DFT results

With r2SCAN meta-GGA, we obtain for LaPd2Bi [Pmmn, #59] an average QTAIM atomic volume of La of 21.8 Å³, an average QTAIM atomic volume of Pd of 21.2 Å³ and an average QTAIM atomic volume of Bi of 27.9 Å³.
With r2SCAN meta-GGA, we obtain for Nd2O3 [P-3m1] an average QTAIM atomic volume of Nd of 16.8 Å³ and an average QTAIM atomic volume of O of 14.6 Å³.
Calculations on CsTlCeCl6 [P-31c] with r2SCAN+rVV10 yield an average QTAIM atomic volume of Cs of 38.9 Å³, an average QTAIM atomic volume of Tl of 33.1 Å³, an average QTAIM atomic volume of Ce of 17.7 Å³ and an average QTAIM atomic volume of Cl of 36.0 Å³.
With r2SCAN meta-GGA, we obtain for ScSeS [P2_1, #4] an average QTAIM atomic volume of Sc of 10.6 Å³, an average QTAIM atomic volume of Se of 26.9 Å³ and an average QTAIM atomic volume of S of 25.1 Å³.
With r2SCAN+rVV10, we obtain for Sr2ZnBiSb [Cmc2_1, #36] an average QTAIM atomic volume of Sr of 21.3 Å³, an average QTAIM atomic volume of Zn of 20.1 Å³, an average QTAIM atomic volume of Bi of 53.3 Å³ and an average QTAIM atomic volume of Sb of 45.6 Å³.
With r2SCAN+rVV10, we obtain for K3DyAs2S8 [C2/c, #15] an average QTAIM atomic volume of K of 21.5 Å³, an average QTAIM atomic volume of Dy of 15.8 Å³, an average QTAIM atomic volume of As of 13.9 Å³ and an average QTAIM atomic volume of S of 32.3 Å³.
Calculations on Rb2HfW3O12 [R-3m, #166] with r2SCAN meta-GGA yield an average QTAIM atomic volume of Rb of 30.1 Å³, an average QTAIM atomic volume of Hf of 9.9 Å³, an average QTAIM atomic volume of W of 8.5 Å³ and an average QTAIM atomic volume of O of 15.2 Å³.
With r2SCAN meta-GGA, we obtain for Y7PtS5 [Cmcm, #63] an average QTAIM atomic volume of Y of 16.8 Å³, an average QTAIM atomic volume of Pt of 40.8 Å³ and an average QTAIM atomic volume of S of 27.0 Å³.